compound; space group; theory; enthalpy of mixing ΔH_mix from the P63mc end members SiC and GeC [meV atom⁻¹]
Si5GeC6; P31m; GFN1-xTB (tight binding); -46.75
SiGeC2; Cm; LDA; -0.033